Pt₄BaO₈ (space group R3̄m, no. 166) by HSE (remark: doubtful: it includes the strain energy of another functional's geometry) → heat of formation -0.67 eV per atom
MnCrCaP₂ (space group I4̄m2, no. 119) by TM → heat of formation -0.75 eV per atom
CsPSSe2 (space group Immm) by TM → heat of formation -0.66 eV per atom
In₂AgBa (space group R3m, no. 160) by optB88-vdW → heat of formation -0.34 eV per atom
TlCsSiCl₅Br (space group Imm2, no. 44) by r2SCAN+SOC → heat of formation -1.46 eV per atom
Ta4Si3GeS4 (space group I-42m) by rev-vdW-DF2 (remark: doubtful: it includes the strain energy of another functional's geometry) → heat of formation -0.65 eV per atom
MoZr₂HfN₄ (space group P3m1, no. 156) by N12 → heat of formation -1.19 eV per atom
InSr₃O (space group Pm3̄m, no. 221) by HSE → heat of formation -1.32 eV per atom
Au₂YMg (space group Fm3̄m, no. 225) by r²SCAN → heat of formation -0.82 eV per atom
AlInBeSe₄ (space group I4̄, no. 82) by mBEEF → heat of formation -0.82 eV per atom
β-ZrSi (space group Cmcm, no. 63) by HSE (remark: doubtful: it includes the strain energy of another functional's geometry) → heat of formation -1.03 eV per atom; vs experiment: ZrSi (phase not stated): formation enthalpy -35 kcal/mol (298 K)
V₃Si (space group P4/mmm, no. 123) by GGA-PBEsol → heat of formation -0.36 eV per atom; vs experiment: V3Si (Pm-3n): formation enthalpy -36 kcal/mol (298 K)